{"compound": "RuPt₂NiSi₄", "space_group": "Pm, No. 6", "method": "DFT-PBEsol", "D_calc [g/cc]": 9.979, "mean nearest-neighbour distance [angstrom]": 2.379, "unit cell dimension a [angstrom]": 5.452, "lattice constant b [angstrom]": 3.326, "lattice parameter c [angstrom]": 6.078, "lattice parameter β (conventional cell) [deg]": 90.06}
{"compound": "Co₄Ni₃Al₇", "space_group": "P3m1, No. 156", "method": "DFT-PBE", "D_calc [g/cc]": 5.544, "mean nearest-neighbour distance [angstrom]": 2.448, "unit cell dimension a [angstrom]": 2.726, "lattice parameter c [angstrom]": 27.95, "Ni-site bond length averaged over the 12 nearest neighbours [angstrom]": 2.603}
{"compound": "Nb₃InN₄", "space_group": "Pm3̄m, No. 221", "method": "DFT-PBEsol", "D_calc [g/cc]": 8.447, "mean nearest-neighbour distance [angstrom]": 2.227, "unit cell dimension a [angstrom]": 4.454, "Nb-site bond length averaged over the 6 nearest neighbours [angstrom]": 2.227}
{"compound": "HfZrS₄", "space_group": "R3̄m, No. 166", "method": "DFT-PBEsol", "D_calc [g/cc]": 6.027, "mean nearest-neighbour distance [angstrom]": 2.529, "unit cell dimension a [angstrom]": 4.685, "lattice parameter c [angstrom]": 17.30, "S-site bond length averaged over the 4 nearest neighbours [angstrom]": 2.678}
{"compound": "MoReTe4", "space_group": "P-6m2", "method": "rev-vdW-DF2", "D_calc [g/cc]": 8.603, "mean nearest-neighbour distance [angstrom]": 2.719, "unit cell dimension a [angstrom]": 3.588, "lattice parameter c [angstrom]": 13.72, "Te-site bond length averaged over the 3 nearest neighbours [angstrom]": 2.719}
{"compound": "PbZn₄Se₃Te₂", "space_group": "R3m, No. 160", "method": "DFT-PBEsol", "D_calc [g/cc]": 5.931, "mean nearest-neighbour distance [angstrom]": 2.551, "unit cell dimension a [angstrom]": 4.096, "lattice parameter c [angstrom]": 55.55, "Pb-site bond length averaged over the 4 nearest neighbours [angstrom]": 3.097}
{"compound": "potassium graphite", "space_group": "P6/mmm, No. 191", "method": "DFT-PBEsol", "D_calc [g/cc]": 2.009, "mean nearest-neighbour distance [angstrom]": 1.604, "unit cell dimension a [angstrom]": 4.969, "lattice parameter c [angstrom]": 5.225, "K-site bond length averaged over the 12 nearest neighbours [angstrom]": 2.981}
{"compound": "NbS₂F", "space_group": "Amm2, No. 38", "method": "DFT-PBEsol", "D_calc [g/cc]": 3.070, "mean nearest-neighbour distance [angstrom]": 2.142, "unit cell dimension a [angstrom]": 4.086, "lattice constant b [angstrom]": 9.410, "lattice parameter c [angstrom]": 9.905, "S-site bond length averaged over the 2 nearest neighbours [angstrom]": 2.355}
{"compound": "Sc₂AlBiO₆", "space_group": "R3, No. 146", "system": "R3-type order, 88% pairs of dissimilar atoms", "method": "DFT-PBEsol", "D_calc [g/cc]": 5.987, "mean nearest-neighbour distance [angstrom]": 2.011, "unit cell dimension a [angstrom]": 5.343, "lattice parameter c [angstrom]": 28.40}
{"compound": "K₅NaTe₃", "space_group": "P6̄2m, No. 189", "method": "DFT-PBE", "D_calc [g/cc]": 2.462, "mean nearest-neighbour distance [angstrom]": 3.297, "unit cell dimension a [angstrom]": 9.628, "lattice parameter c [angstrom]": 5.052, "average distance from the Te site to its first coordination shell [angstrom]": 2.956}
{"compound": "spinel zinc indate", "system": "-1% biaxial strain parallel to (001)", "method": "DFT-PBE", "D_calc [g/cc]": 6.486, "mean nearest-neighbour distance [angstrom]": 2.091, "shortest O–neighbor distance in the first coordination shell [angstrom]": 2.048, "distance from O to its farthest first-shell neighbor [angstrom]": 2.217, "strain perpendicular to the (001) plane [%]": 1.078}
{"compound": "ZrHfO₄", "space_group": "P4̄m2, No. 115", "method": "DFT-PBE", "D_calc [g/cc]": 8.104, "mean nearest-neighbour distance [angstrom]": 2.069, "unit cell dimension a [angstrom]": 3.605, "lattice parameter c [angstrom]": 5.262, "Hf-site bond length averaged over the 4 nearest neighbours [angstrom]": 2.065}